[DFT-PBEsol] monoclinic WO3 (P21/c), Sr_W center (site 2 of 2), site fraction 1/8: theoretical gap between filled and empty levels = 0.457 eV
[DFT-PBEsol] In2Ga4PSb5 (P3m1), Sn_Sb center (site 1 of 5), site fraction 1/20 (remark: doubtful: the moment doesn't fit the electron count, so bands are partly filled on this k-mesh): theoretical gap between filled and empty levels = 0.000 eV
[DFT-HSE06] Na4AuCoO5 (Cmcm), neutral V_O center (3-fold site), 44-atom host supercell: theoretical gap between filled and empty levels = 0.529 eV, net spin moment of the cell = 14 μB, largest spin moment on one atom = 2.948 μB
[DFT-PBEsol] Hg2SnGeAs4 (I-4), neutral V_Ge center, 32-atom host supercell: theoretical gap between filled and empty levels = 0.000 eV
[AM05] Li2MnF5 (C2/c): theoretical gap between filled and empty levels = 1.002 eV
[DFT (LDA)] AgCuS (Cmcm): theoretical gap between filled and empty levels = 0.198 eV
[TPSS] Ge4Si3 (Imm2), As_Si center (site 2 of 6), As doping level: 16.7%: theoretical gap between filled and empty levels = 0.000 eV
[DFT-HSE06] MnSn4Te5 (I4), neutral V_Te center (next to 1 Mn and 5 Sn), 30-atom host supercell (remark: not the ground state; doubtful: the moment doesn't fit the electron count, so bands are partly filled on this k-mesh): theoretical gap between filled and empty levels = 0.000 eV, net spin moment of the cell = 13.75 μB, largest spin moment on one atom = 4.622 μB